| Compound | System | Theory | Remark | d_min(N_ads-Si_surf) [Å] | Shortest adsorbate N–surface N bond length [Å] |
|---|---|---|---|---|---|
| atomic N adsorbed on β-Si3N4(0001) with 6.0 Cl and 6.0 NH per nm² | coverage of 0.67 nm⁻² | r2SCAN+rVV10 | at best metastable, as a reacted form is lower in r2SCAN+rVV10; a bond of the surface opens | 1.70 | 1.33 |